Computed values

quartz (silicon(IV) oxide) in No. 154, Ag interstitial (Ag_i), charge +2, spin 1/2, about C2 symmetry, nucleus: O with 2 Si at 1.69 Å and 1 Ag at 2.06 Å, 2.06 Å from the atom with the most spin, mean of 2 alike / HSE06 / spin-up minus spin-down p occupation in the atom's PAW sphere: 0.111 electrons
rutile titanium(IV) oxide in No. 136, O vacancy next to an Al-for-Ti substitution (VO–AlTi), charge 0, spin 1/2, about C1 symmetry, nucleus: O with 1 Al at 1.76 Å and 2 Ti at 1.84 to 2.01 Å, 2.01 Å from the atom with the most spin / HSE06 / spin-up minus spin-down p occupation in the atom's PAW sphere: -0.003 electrons
beta-trisilicon tetranitride, P-for-Si substitution next to a B-for-Si substitution (PSi–BSi), charge +1, spin 1/2, about C1 symmetry, nucleus: N with 3 Si at 1.74 to 1.75 Å, 2.77 Å from the atom with the most spin / HSE06 / spin-up minus spin-down p occupation in the atom's PAW sphere: 0.075 electrons
InGaZnO4 in P2/m, vacancy of Zn, Ga and Zn ordered in rows, charge +1, spin 1/2, about C1 symmetry, nucleus: O with 1 O at 1.32 Å, 1 Ga at 2.03 Å and 1 Zn at 2.18 Å, 1.32 Å from the atom with the most spin / HSE06 (remark: the state is in doubt) / spin-up minus spin-down p occupation in the atom's PAW sphere: 0.286 electrons